| compound | case | method | remark | result |
|---|---|---|---|---|
| B20 CoSi(001) / 4 atomic planes of bcc Ta(110) / B20 CoSi(001) junction | listed from the bottom up, matched at 5:12:5 surface cells, strained by up to 3.2%, each crystal's close-packed rows turned from the last one's by 8° then 8° | LDA + Landauer transport | the same calculation in r2SCAN missed its lab check on sharp joins of pure metals; an idealized interface; sensitive to the cell, as the crystal has few channels; its magnetic state is unsure | specific resistance 38.6 fΩ m²; mean electron reflection probability 74.5 %; Landauer conductance per area 0.01927 ×10¹⁵ S/m² |
| asymmetric 43.1° grain boundary (3 -15 5)/(13 -9 3) (Σ37) in L12 Al3Sc | - | LAK + Landauer transport | the same calculation in r2SCAN missed its lab check on pure metals' clean boundaries | specific resistance 1.95 fΩ m²; mean electron reflection probability (incident from the (3 -15 5) grain) 53.0 %; mean electron reflection probability (incident from the (13 -9 3) grain) 52.3 %; Landauer conductance per area 0.2695 ×10¹⁵ S/m² |
| RuAl(110) (CsCl-type) / TiN(111) (rock-salt, 7 atomic layers, N-terminated) / RuAl(110) (CsCl-type) stack | listed from the bottom up, matched at 6:10:6 surface cells, strained by up to 1.6%, each crystal's close-packed rows turned from the last one's by 19° then 19° | LAK + Landauer transport | the same calculation in r2SCAN missed its lab check on sharp joins of pure metals; an idealized interface | specific resistance 2.77 fΩ m²; mean electron reflection probability 79.1 %; Landauer conductance per area 0.2854 ×10¹⁵ S/m² |
| bcc W(110)/N (3.5 atoms/nm²)/bcc W(110) interface | listed from the bottom up, close-packed rows parallel | PBEsol + Landauer transport | the same calculation in r2SCAN missed its lab check on sharp joins of pure metals; an idealized interface | specific resistance 0.620 fΩ m²; mean electron reflection probability 35.6 %; Landauer conductance per area 0.5734 ×10¹⁵ S/m² |
| asymmetric 48.6° grain boundary (2 -5 0)/(-14 -1 8) (Σ87) in bcc Mo | - | r²SCAN + Landauer transport | this method missed its lab check | specific resistance 0.893 fΩ m²; mean electron reflection probability (incident from the (2 -5 0) grain) 52.4 %; mean electron reflection probability (incident from the (-14 -1 8) grain) 51.5 %; Landauer conductance per area 0.5818 ×10¹⁵ S/m² |
| melt-quenched W2B interlayer about 10 Å thick between bcc Mo(110) electrodes | mean of 3 small samples, listed from the bottom up, close-packed rows parallel | r²SCAN + Landauer transport | this method missed its lab check on sharp joins of pure metals; a learned potential made the glass | specific resistance 2.41 fΩ m² |
| hcp Ru(0001) / one sheet of graphene / fcc Rh(111) junction | listed from the bottom up, matched at 13:16:13 surface cells, strained by up to 0.8%, each crystal's close-packed rows turned from the last one's by 14° then 14°, taking the sheet's zigzag rows | LAK + Landauer transport | the same calculation in r2SCAN missed its lab check on sharp joins of pure metals; an idealized interface; a layer is distorted or partly rebuilt | specific resistance 2.31 fΩ m²; mean electron reflection probability (incident from the lower Ru) 79.1 %; mean electron reflection probability (incident from the upper Rh) 84.2 %; Landauer conductance per area 0.3538 ×10¹⁵ S/m² |
| Σ31 (651)[-111] symmetric tilt grain boundary in CsCl-type RuAl | - | LAK + Landauer transport | the same calculation in r2SCAN missed its lab check on pure metals' clean boundaries | specific resistance 0.613 fΩ m²; mean electron reflection probability 45.5 %; Landauer conductance per area 0.7419 ×10¹⁵ S/m² |
| contact between the (110) face of body-centered cubic molybdenum and the (001) face of PtAl in the B20 structure | listed from the bottom up, matched at 20:6 surface cells, strained by up to 1%, each crystal's close-packed rows turned from the last one's by 6° | PBEsol + spin-orbit coupling + Landauer transport | the same calculation in r2SCAN missed its lab check on sharp joins of pure metals; an idealized interface; sensitive to the cell, as the crystal has few channels | specific resistance 7.25 fΩ m²; mean electron reflection probability (incident from the lower Mo) 91.7 %; mean electron reflection probability (incident from the upper PtAl) 47.8 %; Landauer conductance per area 0.09627 ×10¹⁵ S/m² |
| (110)_bcc//(111)_fcc Ta/Ir interphase boundary | listed from the bottom up, matched at 5:6 surface cells, strained by up to 0.6%, each crystal's close-packed rows turned from the last one's by 19° | PBEsol + Landauer transport | the same calculation in r2SCAN missed its lab check; an idealized interface | specific resistance 0.746 fΩ m²; mean electron reflection probability (incident from the lower Ta) 55.8 %; mean electron reflection probability (incident from the upper Ir) 59.6 %; Landauer conductance per area 0.7735 ×10¹⁵ S/m² |
| Σ27 (115)[1-10] symmetric tilt grain boundary in fluorite CoSi2 | - | r²SCAN + Landauer transport | this method missed its lab check on pure metals' clean boundaries | specific resistance 1.33 fΩ m²; mean electron reflection probability 51.5 %; Landauer conductance per area 0.3856 ×10¹⁵ S/m² |
| the Σ67 (337)[1-10] symmetric tilt grain boundary in rock-salt TiN | - | PBEsol + Landauer transport | the same calculation in r2SCAN missed its lab check on pure metals' clean boundaries | specific resistance 1.63 fΩ m²; mean electron reflection probability 67.4 %; Landauer conductance per area 0.4129 ×10¹⁵ S/m² |
| W/Mo(7 ML)/W heterostructure with all layers bcc (110) | listed from the bottom up, strained by up to 0.4%, close-packed rows parallel | PBEsol + Landauer transport | the same calculation in r2SCAN missed its lab check on sharp joins of pure metals; an idealized interface; may not be converged | specific resistance 0.146 fΩ m²; mean electron reflection probability 11.5 %; Landauer conductance per area 0.7872 ×10¹⁵ S/m² |
| the Σ3 (110) twist grain boundary in rock-salt TaC | - | LAK + Landauer transport | the same calculation in r2SCAN missed its lab check on pure metals' clean boundaries | specific resistance 1.49 fΩ m²; mean electron reflection probability 61.7 %; Landauer conductance per area 0.4141 ×10¹⁵ S/m² |
| Σ39 (752)[-111] symmetric tilt grain boundary in fcc Al | - | PBEsol + Landauer transport | the same calculation in r2SCAN missed its lab check | specific resistance 0.329 fΩ m²; mean electron reflection probability 32.6 %; Landauer conductance per area 0.9914 ×10¹⁵ S/m² |
| Si-terminated fluorite NiSi2(111) / about 10 Å of melt-quenched TiN / Si-terminated fluorite NiSi2(111) junction | the lowest in energy of 3 small samples, listed from the bottom up, close-packed rows parallel, the two leads twinned | LAK + Landauer transport | the same calculation in r2SCAN missed its lab check on sharp joins of pure metals; a learned potential made the glass | specific resistance 9.97 fΩ m²; mean electron reflection probability 84.5 %; Landauer conductance per area 0.08471 ×10¹⁵ S/m² |
| bcc Mo(110) / 3.1 O atoms per nm² / hcp Ru(0001) junction | listed from the bottom up, matched at 14:15 surface cells, strained by up to 1.4%, each crystal's close-packed rows turned from the last one's by 11° | r²SCAN + Landauer transport | this method missed its lab check on sharp joins of pure metals; an idealized interface | specific resistance 0.978 fΩ m²; mean electron reflection probability (incident from the lower Mo) 50.2 %; mean electron reflection probability (incident from the upper Ru) 64.8 %; Landauer conductance per area 0.5877 ×10¹⁵ S/m² |
| C54 TiSi2(001) / one sheet of graphene / bcc Mo(110) junction | listed from the bottom up, matched at 7:28:21 surface cells, strained by up to 2.9%, each crystal's close-packed rows turned from the last one's by 7° then 4°, with a the shortest axis and c the longest, taking the sheet's zigzag rows | LAK + Landauer transport | the same calculation in r2SCAN missed its lab check on sharp joins of pure metals; an idealized interface | specific resistance 5.06 fΩ m²; mean electron reflection probability (incident from the lower TiSi2) 70.3 %; mean electron reflection probability (incident from the upper Mo) 86.6 %; Landauer conductance per area 0.1552 ×10¹⁵ S/m² |
| metal-to-metal interface of fcc Cu(111) with an interfacial H dose of 3 × 10¹⁴ at/cm² | listed from the bottom up, close-packed rows parallel, the two leads aligned | LAK + Landauer transport | the same calculation in r2SCAN missed its lab check on sharp joins of pure metals; an idealized interface | specific resistance 0.0808 fΩ m²; mean electron reflection probability 8.27 %; Landauer conductance per area 1.023 ×10¹⁵ S/m² |
| the Σ35 (513)[11-2] symmetric tilt grain boundary in rock-salt ZrN | - | PBEsol + Landauer transport | the same calculation in r2SCAN missed its lab check on pure metals' clean boundaries | specific resistance 0.765 fΩ m²; mean electron reflection probability 46.3 %; Landauer conductance per area 0.6057 ×10¹⁵ S/m² |
| hcp Ru(0001) / W-terminated W5Si3-type W5Si3(110) junction | listed from the bottom up, matched at 16:3 surface cells, strained by up to 0.9%, each crystal's close-packed rows turned from the last one's by 9° | PBEsol + Landauer transport | the same calculation in r2SCAN missed its lab check on sharp joins of pure metals; an idealized interface; a lower structure may exist | specific resistance 2.24 fΩ m²; mean electron reflection probability (incident from the lower Ru) 83.2 %; mean electron reflection probability (incident from the upper W5Si3) 42.4 %; Landauer conductance per area 0.2809 ×10¹⁵ S/m² |
| Σ73 (830)[001] symmetric tilt grain boundary in fcc Ir | - | PBEsol + Landauer transport | the same calculation in r2SCAN missed its lab check | specific resistance 0.742 fΩ m²; mean electron reflection probability 60.4 %; Landauer conductance per area 0.8140 ×10¹⁵ S/m² |
| melt-quenched MoO3 interlayer about 4 Å thick between bcc Mo(110) electrodes | the lowest in energy of 3 small samples, listed from the bottom up, close-packed rows parallel | LAK + Landauer transport | the same calculation in r2SCAN missed its lab check on sharp joins of pure metals; a learned potential made the glass; the film has reacted with the leads | specific resistance 4.49 fΩ m²; mean electron reflection probability 83.4 %; Landauer conductance per area 0.1856 ×10¹⁵ S/m² |
| the CsCl-type NiAl(110) / C54 TiSi2(001) junction | listed from the bottom up, matched at 8:5 surface cells, strained by up to 1.9%, each crystal's close-packed rows turned from the last one's by 24°, with a the shortest axis and c the longest | r²SCAN + Landauer transport | this method missed its lab check on sharp joins of pure metals; an idealized interface | specific resistance 2.71 fΩ m²; mean electron reflection probability (incident from the lower NiAl) 76.0 %; mean electron reflection probability (incident from the upper TiSi2) 55.6 %; Landauer conductance per area 0.2428 ×10¹⁵ S/m² |
| fcc Ir(111)/CsCl-type RuSi(110) interface | listed from the bottom up, matched at 13:7 surface cells, strained by up to 1%, close-packed rows parallel | LAK + Landauer transport | the same calculation in r2SCAN missed its lab check on sharp joins of pure metals; an idealized interface | specific resistance 3.39 fΩ m²; mean electron reflection probability (incident from the lower Ir) 88.9 %; mean electron reflection probability (incident from the upper RuSi) 49.6 %; Landauer conductance per area 0.2045 ×10¹⁵ S/m² |
| the fcc Rh(111) / about 10 Å of melt-quenched TaN / fcc Rh(111) junction | the lowest in energy of 3 small samples, listed from the bottom up, close-packed rows parallel, the two leads twinned | r²SCAN + Landauer transport | this method missed its lab check on sharp joins of pure metals; a learned potential made the glass; the film is partly ordered; it has moments that may be an artifact | specific resistance 6.05 fΩ m²; mean electron reflection probability 93.1 %; Landauer conductance per area 0.1538 ×10¹⁵ S/m² |
| (301)[010] symmetric tilt GB in C11b-structure MoSi2 | - | PBEsol + Landauer transport | the same calculation in r2SCAN missed its lab check on pure metals' clean boundaries; sensitive to the cell, as the crystal has few channels; may not be converged | specific resistance 11.8 fΩ m²; mean electron reflection probability 59.5 %; Landauer conductance per area 0.05039 ×10¹⁵ S/m² |
| the asymmetric 22.6° grain boundary (13 -11 3)/(7 13 -9) (Σ13) in fluorite NiSi2 | - | r²SCAN + Landauer transport | this method missed its lab check on pure metals' clean boundaries; a form of nearly equal energy has another resistance | specific resistance 2.84 fΩ m²; mean electron reflection probability (incident from the (13 -11 3) grain) 60.8 %; mean electron reflection probability (incident from the (7 13 -9) grain) 61.5 %; Landauer conductance per area 0.2157 ×10¹⁵ S/m² |
| hcp Ru(0001) / Mo-terminated W5Si3-type Mo5Si3(110) junction | listed from the bottom up, matched at 16:3 surface cells, strained by up to 1.3%, each crystal's close-packed rows turned from the last one's by 9° | LAK + Landauer transport | the same calculation in r2SCAN missed its lab check on sharp joins of pure metals; an idealized interface; a lower structure may exist | specific resistance 2.07 fΩ m²; mean electron reflection probability (incident from the lower Ru) 83.0 %; mean electron reflection probability (incident from the upper Mo5Si3) 36.7 %; Landauer conductance per area 0.2889 ×10¹⁵ S/m² |
| the bcc W(110) / about 5 Å of melt-quenched TaN / bcc W(110) junction | the lowest in energy of 3 small samples, listed from the bottom up, close-packed rows parallel | LAK + Landauer transport | the same calculation in r2SCAN missed its lab check on sharp joins of pure metals; a learned potential made the glass; the film has reacted with the leads | specific resistance 4.17 fΩ m²; mean electron reflection probability 74.5 %; Landauer conductance per area 0.1785 ×10¹⁵ S/m² |
| Σ59 (3 3 10)[1-10] symmetric tilt grain boundary in bcc Ta | - | r²SCAN + Landauer transport | this method missed its lab check; may include another fault beside the boundary; may depend on the cell's size | specific resistance 1.00 fΩ m²; mean electron reflection probability 63.8 %; Landauer conductance per area 0.6347 ×10¹⁵ S/m² |
| [-111] symmetric tilt Σ13(431) boundary of fcc Ag | - | PBEsol + Landauer transport | the same calculation in r2SCAN missed its lab check | specific resistance 0.145 fΩ m²; mean electron reflection probability 11.4 %; Landauer conductance per area 0.7889 ×10¹⁵ S/m² |